Computed values

| compound | system | method | remark | result |
|---|---|---|---|---|
| [Cd(C2H7NO)(H2O)4]²⁺ + C2H7NO = [Cd(C2H7NO)2(H2O)2]²⁺ + 2 H2O (aqueous) | ligand, in any protonation state: ethanolamine | LC-ωPBE-D3(BJ)/SMD//B3LYP-D4 with no outer waters | the same calculation in ωB97M-V/SMD missed its lab check; the method's mean absolute error on like measurements is 10.4 log units | log₁₀ K_bind (25 °C) 7.0 |
| the aqueous equilibrium [Pt(C3H4N2)(H2O)3]²⁺ + C3H4N2 ⇌ [Pt(C3H4N2)2(H2O)2]²⁺ + H2O | ligand, in any protonation state: pyrazole | LC-ωPBE-D3(BJ)/SMD//B3LYP-D4 with no outer waters | the same calculation in ωB97M-V/SMD missed its lab check; the method's mean absolute error on like measurements is 10.4 log units | log₁₀ K_bind (25 °C) 14.2 |
| the aqueous equilibrium [Ir(H2O)6]³⁺ + CH2N5⁻ ⇌ [Ir(CH3N5)(OH)(H2O)4]²⁺ + H2O | ligand, in any protonation state: 5-aminotetrazolate | ωB97M-V/SMD//B3LYP-D4 with 12 explicit outer waters | this method missed its lab check; the method's mean absolute error on like measurements is 2.5 log units; a structure keeps a stray imaginary mode | log₁₀ K_bind (25 °C) 10.7; standard free energy of reaction (ΔG°_r, 25 °C) -61.3 kJ mol⁻¹ |
| substitution of C3H4N2 for H2O in aqueous [Zn(C3H4N2)2(H2O)4]²⁺ to form [Zn(C3H4N2)3(H2O)3]²⁺ | ligand, in any protonation state: imidazole | r2SCAN-D4/SMD//B3LYP-D4 with 12 explicit outer waters | the same calculation in ωB97M-V/SMD missed its lab check; the method's mean absolute error on like measurements is 2.9 log units | log₁₀ K_bind (25 °C) 2.8 |
| complex formation step C2H3N3 + [Co(C2H3N3)(H2O)5]³⁺ ⇌ [Co(C2H3N3)2(H2O)4]³⁺ + H2O in aqueous medium | ligand, in any protonation state: 1,2,4-triazole | PBE0-D3(BJ)/SMD//B3LYP-D4 with 12 explicit outer waters | the same calculation in ωB97M-V/SMD missed its lab check; the method's mean absolute error on like measurements is 3.3 log units | log₁₀ K_bind (25 °C) 6.6 |
| the aqueous equilibrium [Sn(C2H3N3)(H2O)3]²⁺ + C2H3N3 ⇌ [Sn(C2H3N3)2(H2O)3]²⁺ | ligand, in any protonation state: 1,2,4-triazole | ωB97M-V/SMD//B3LYP-D4 with 12 explicit outer waters plus a DLPNO-CCSD(T) correction found without them | the same calculation in ωB97M-V/SMD missed its lab check; the method's mean absolute error on like measurements is 2.3 log units | log₁₀ K_bind (25 °C) -1.4 |
| aqueous equilibrium [Ru(SO4)(H2O)5] + SO4²⁻ ⇌ [Ru(SO4)2(H2O)4]²⁻ + H2O | ligand, in any protonation state: sulfate | r2SCAN-D4/SMD//B3LYP-D4 with no outer waters | the same calculation in ωB97M-V/SMD missed its lab check; the method's mean absolute error on like measurements is 10.1 log units; a structure keeps a stray imaginary mode | log₁₀ K_bind (25 °C) 9.7 |
| the aqueous equilibrium [Ag(SO4)(H2O)3]⁻ + SO4²⁻ ⇌ [Ag(SO4)2]³⁻ + 3 H2O | ligand, in any protonation state: sulfate | PBE0-D3(BJ)/SMD//B3LYP-D4 with no outer waters | the same calculation in ωB97M-V/SMD missed its lab check; the method's mean absolute error on like measurements is 10.0 log units; a structure keeps a stray imaginary mode | log₁₀ K_bind (25 °C) 3.0 |
| displacement of one H2O from [Ag(CH2N5)(H2O)] by CH2N5⁻ to yield [Ag(CH2N5)2]⁻ in water | ligand, in any protonation state: 5-aminotetrazolate | LC-ωPBE-D3(BJ)/SMD//B3LYP-D4 with no outer waters | the same calculation in ωB97M-V/SMD missed its lab check; the method's mean absolute error on like measurements is 10.4 log units | log₁₀ K_bind (25 °C) 7.8 |
| [Fe(H2O)6]³⁺(aq) + C6H12NO4⁻(aq) ⇌ [Fe(C6H12NO4)(H2O)2]²⁺(aq) + 4 H2O | ligand, in any protonation state: bicinate | ωB97M-V/SMD//B3LYP-D4 with 12 explicit outer waters | this method missed its lab check; the method's mean absolute error on like measurements is 2.5 log units | log₁₀ K_bind (25 °C) 11.8; standard free energy of reaction (ΔG°_r, 25 °C) -67.2 kJ mol⁻¹ |
| association equilibrium [Ru(C6H4O2)2(H2O)2]⁻ + C6H4O2²⁻ ⇌ [Ru(C6H4O2)3]³⁻ + 2 H2O in water | ligand, in any protonation state: catecholate | r2SCAN-D4/SMD//B3LYP-D4 with no outer waters | the same calculation in ωB97M-V/SMD missed its lab check; the method's mean absolute error on like measurements is 10.1 log units | log₁₀ K_bind (25 °C) 19.7 |
| formation of the neutral complex [Zn(C2H6O7P2)(H2O)4] from [Zn(H2O)6]²⁺ and C2H6O7P2²⁻ with release of 2 H2O in aqueous solution | ligand, in any protonation state: 1-hydroxyethane-1,1-diphosphonate | LC-ωPBE-D3(BJ)/SMD//B3LYP-D4 with no outer waters | the same calculation in ωB97M-V/SMD missed its lab check; the method's mean absolute error on like measurements is 10.4 log units | log₁₀ K_bind (25 °C) 15.1 |
| solution-phase equilibrium C2H4NO2⁻ + [Al(C2H4NO2)(H2O)4]²⁺ ⇌ [Al(C2H4NO2)2(H2O)2]⁺ + 2 H2O (solvent: water) | ligand, in any protonation state: glycinate | ωB97M-V/C-PCM//B3LYP-D4 with no outer waters | the same calculation in ωB97M-V/SMD missed its lab check | log₁₀ K_bind (25 °C) 24.4 |
| the aqueous equilibrium [Ag(C2H8N2)(H2O)2]⁺ + C2H8N2 ⇌ [Ag(C2H8N2)2]⁺ + 2 H2O | ligand, in any protonation state: ethylenediamine | DLPNO-CCSD(T)/CBS//B3LYP-D4 plus ωB97M-V/SMD solvation with no outer waters | the same calculation in ωB97M-V/SMD missed its lab check; the method's mean absolute error on like measurements is 9.5 log units | log₁₀ K_bind (25 °C) 7.7 |
| complex formation step NH3 + [Rh(NH3)4(H2O)2]³⁺ ⇌ [Rh(NH3)5(H2O)]³⁺ + H2O in aqueous medium | - | ωB97M-V/C-PCM//B3LYP-D4 with no outer waters | the same calculation in ωB97M-V/SMD missed its lab check | log₁₀ K_bind (25 °C) 11.0 |
| ligand substitution in aqueous medium according to [Al(C2H4NO2)2(H2O)2]⁺ + C2H4NO2⁻ → [Al(C2H4NO2)3] + 2 H2O | ligand, in any protonation state: glycinate | ωB97M-V/C-PCM//B3LYP-D4 with no outer waters | the same calculation in ωB97M-V/SMD missed its lab check | log₁₀ K_bind (25 °C) 20.0 |